Crystal & Symmetry & System & Theory & B0 [GPa] \\
\hline
cubic ScAgZnAl & F-43m, no. 216 & - & MACE-MPA-0 (machine-learned potential) & 84 \\
Co3Al2Se6 & R3 & - & MACE-MPA-0 (machine-learned potential) & 46 \\
tetragonal LaVS4 & I4_1/a, no. 88 & - & SevenNet-0 (machine-learned potential) & 47 \\
GeCu3O4 & Pc & - & SevenNet-0 (machine-learned potential) & 65 \\
Ni10CuPd & P-6m2 & - & MACE-MPA-0 (machine-learned potential) & 188 \\
hexagonal Mn2C & P6_3/mmc, no. 194 & - & DFT-PBEsol & 346 \\
monoclinic Al2Si2O7 & P2_1/c, no. 14 & - & DFT-PBEsol & 139 \\
trigonal CoGe4 & P3_121, no. 152 & - & DFT-r2SCAN & 102 \\
In2GaSb3 & C2/c & - & PET-MAD-S 1.6 (machine-learned potential) & 53 \\
tetragonal IrTi4Al5 & P4/mmm, no. 123 & - & PET-MAD-S 1.6 (machine-learned potential) & 124 \\
cubic TiIrCu4 & F-43m, no. 216 & - & PET-OMAD-S (machine-learned potential) & 194 \\
monoclinic RhNi2Cu5 & C2/m, no. 12 & - & MACE-MPA-0 (machine-learned potential) & 154 \\
ZrHfSi & I4/mmm & on the lattice of ZrTiSi & PET-OMat-S (machine-learned potential) & 175 \\
cubic IrPd3 & Pm-3m, no. 221 & with the lattice vectors of IrRh3 & DFT-PBEsol & 319 \\
tetragonal TiRuCu & I4mm, no. 107 & - & MACE-MPA-0 (machine-learned potential) & 144 \\
hexagonal BaAg2 & P6/mmm, no. 191 & - & DFT-r2SCAN & 37 \\